DFT results

HSE06 predicts that Ba2SeTe [R-3m] has an a of 4.828 Å, a c-axis lattice parameter of 23.75 Å, a ρ of 4.999 g/cm^3, a mean nearest-neighbour distance of 3.387 Å and a shortest interatomic distance d$_{min}$ of 3.354 Å.
SevenNet-l3i5 (machine-learned potential) predicts that orthorhombic Sc$_{5}$Co$_{2}$In$_{4}$ [No. 55] has a heat of formation of -0.49 eV atom⁻¹.
PBEsol gives triclinic SrAs$_{2}$SeS$_{3}$ [No. 1] (remark: doubtful) an orientationally averaged effective hole mass (harmonic average) of 1.081 m_0.
PBEsol predicts that a (110) film of SrLa2 (about 8 Å thick, with Eu for the outermost Sr) has a theoretical bandgap of 0.00 eV.
AM05 predicts that $\mathrm{Bi_{Se}}$ (site 3 of 5) in triclinic Pb$_{2}$Sn$_{4}$SSe$_{5}$ [No. 1] (1-in-10 replacement) has a theoretical energy separation between the highest filled and lowest empty states of 0.000 eV.
vdW-DF3-opt1 predicts that a neutral B interstitial in Sc2Rh5P2 [P4/mmm] (36-atom cell, from the pure elements) (remark: doubtful: it includes the strain energy of another functional's geometry) has a ΔE$_{f}$ of 0.74 eV.
r2SCAN predicts that rhombohedral LiBa$_{5}$Nb$_{4}$O$_{15}$ [No. 166] has a heat of formation of -3.14 eV atom⁻¹.
PET-OMAD-S (machine-learned potential) predicts that $\mathrm{As_{Se}}$ in tetragonal lead diselenide [No. 140] (1-in-16 replacement) has a substitution energy of 0.66 eV.
r2SCAN+D3(BJ) predicts that neutral $\mathrm{Ga_{Al}}$ in tetragonal Ga$_{4}$AlAs$_{5}$ [No. 119] (50-atom cell, chemical potentials of the pure elements) (remark: doubtful: it includes the strain energy of another functional's geometry) has a ΔE$_{f}$ of 0.31 eV.
HSE06 gives a (11-20) slab of trigonal CoNiCu$_{4}$ [No. 156] (t$_{film}$ = 3.7 Å) (remark: doubtful: it includes the strain energy of another functional's geometry) a specific surface energy of 1.53 J m-2.
HSE06 gives neutral $\mathrm{Te_{S}}$ in tetragonal Mg$_{2}$STe [No. 122] (cell size N$_{atoms}$ = 32) a theoretical widest DOS gap near the Fermi level E$_{F}$ of 3.174 eV and a theoretical energy separation between the highest filled and lowest empty states of 3.174 eV.
r2SCAN predicts that NbRu6Al5 [Immm] has a heat of formation of -0.74 eV atom⁻¹.